DFT results

At the r2SCAN+SOC level, the (1 0 0) surface plane of MgPtPd4 (Cmmm, orthorhombic) (7.8 Å film) shows an electronic density of states near the Fermi level (within about 0.2 eV) of 1.058 states/eV per atom.